With DFT (PBEsol), we obtain for Y3RhAgPdGa3 (P-6) (+0.75% uniaxial strain along [11-20]) a volume per atom of 19 Å³ per atom.
Calculations on intermetallic Ni₂CuZn (Fm3̄m) with RPA@r2SCAN yield a ΔHf of -0.1 eV per atom.
With DFT (r2SCAN), we obtain for Sc₂HfNiCu₂Al₃ (Amm2) (+3.6% biaxial strain in the (001) plane) an electronic density of states near the Fermi level (within about 0.2 eV) of 0.632 states/eV per atom, an energy relative to the unstrained structure of 23.48 meV atom⁻¹ and a mean in-plane stress σ∥ (positive = tensile) of 5.827 GPa.
With SOGGA11, we obtain for PbHg₂S₂Se (Cmc2₁) a volume per atom of 33 Å³ per atom.